Computed values

Within PET-OMAD-S (machine-learned potential), Y3PbS4 (Pm-3m) is found to have a transverse sound velocity vt of the polycrystalline aggregate of 2.251 km s⁻¹ and a Debye characteristic temperature from elastic data of 270.0 K.
Within PET-OMAD-S (machine-learned potential), L12 Au3Pt (Pm-3m, No. 221) is found to have a transverse sound velocity vt of the polycrystalline aggregate of 1.179 km s⁻¹ and a Debye characteristic temperature from elastic data of 157.2 K.
CuAu-ordered Ga2PAs (P-4m2) (-2% biaxial strain in the (001) plane) was studied in DFT-PBEsol, where its transverse sound velocity vt of the polycrystalline aggregate equals 3.143 km s⁻¹ and its Debye characteristic temperature from elastic data equals 378.0 K.
Within DFT-PBEsol, orthorhombic Zn2CaSr3N4 (Amm2, No. 38) is found to have a transverse sound velocity vt of the polycrystalline aggregate of 2.925 km s⁻¹ and a Debye characteristic temperature from elastic data of 370.4 K.
Within DFT-PBEsol, tetragonal AlIn2P3 (I-4m2, No. 119) is found to have a transverse sound velocity vt of the polycrystalline aggregate of 2.959 km s⁻¹ and a Debye characteristic temperature from elastic data of 342.7 K.
Within DFT-PBEsol, trigonal Al2PAs (P3m1, No. 156) (+3.6% equibiaxial strain in (0001)) is found to have a transverse sound velocity vt of the polycrystalline aggregate of 3.701 km s⁻¹ and a Debye characteristic temperature from elastic data of 430.6 K.
tetragonal In2SbP (P-4m2, No. 115) was studied in DFT-PBEsol, where its transverse sound velocity vt of the polycrystalline aggregate equals 2.124 km s⁻¹ and its Debye characteristic temperature from elastic data equals 227.8 K.
tetragonal Ru2Ge3 (I4/mmm, No. 139) was studied in DFT (r2SCAN), where its transverse sound velocity vt of the polycrystalline aggregate equals 2.711 km s⁻¹ and its Debye characteristic temperature from elastic data equals 370.3 K. Experimentally, Ru2Ge3 (room-temperature modification, Pbcn) has a Debye temperature of 435 K (1.5 to 5 K, calorimetric, heat capacity).
tetragonal Al2GaSb2As (I-4m2, No. 119) was studied in DFT-PBE, where its transverse sound velocity vt of the polycrystalline aggregate equals 2.697 km s⁻¹ and its Debye characteristic temperature from elastic data equals 294.5 K.
monoclinic Mg4Ba2Sb3As (Cm, No. 8) was studied in DFT-PBEsol, where its transverse sound velocity vt of the polycrystalline aggregate equals 2.481 km s⁻¹ and its Debye characteristic temperature from elastic data equals 262.3 K.
Within DFT-PBEsol, tetragonal Li2BrCl (P4/mmm, No. 123) is found to have a transverse sound velocity vt of the polycrystalline aggregate of 2.665 km s⁻¹ and a Debye characteristic temperature from elastic data of 334.8 K.
Within PET-OMAD-S (machine-learned potential), cubic PtRh3 (Pm-3m, No. 221) is found to have a transverse sound velocity vt of the polycrystalline aggregate of 3.256 km s⁻¹ and a Debye characteristic temperature from elastic data of 449.5 K.